Computed values

compound	symmetry	system	theory	remark	result
N$_{3}$NbTa$_{2}$	P$\bar{6}$	-0.75% biaxial strain in the (0001) plane	DFT (r2SCAN)	-	density of states within about 0.2 eV of the Fermi energy 0.093 states/eV per atom; E$_{strained}$ − E$_{unstrained}$ 2.904 meV/atom; average of the two in-plane principal stresses (tension taken as positive) -5.220 GPa
C$_{2}$SeSnTa$_{4}$	P$\bar{6}$m2	-1.5% uniaxial strain along [1-100]	DFT (r2SCAN)	-	density of states within about 0.2 eV of the Fermi energy 0.376 states/eV per atom; applied uniaxial stress (σ > 0 for tension) -2.310 GPa
MgPb$_{3}$Se$_{3}$Te	Pmm2	-	DFT-LDA	doubtful: it includes the strain energy of another functional's geometry	E$_{f}$ -0.58 eV per atom
Cd$_{5}$S$_{5}$SeSn	P3m1	-	hybrid DFT (HSE06)	-	computed band-gap energy 0.00 eV
CrHfNaO$_{4}$	Pmc2$_{1}$	-	DFT (r2SCAN)	-	total magnetic moment per atom 0.43 μ_B/atom
Sn5Se6	R-3m	-	rev-vdW-DF2	-	density of states within about 0.4 eV of the Fermi energy 0.448 states/eV per atom
C$_{6}$Mo$_{3}$Ti$_{2}$W	P$\bar{3}$m1	-	PET-OMAD-S (machine-learned potential)	-	volume per atom 10.1 Å³ per atom
CZr$_{2}$	P$\bar{3}$m1	-	hybrid DFT (HSE06)	-	volume per atom 17.3 Å³ per atom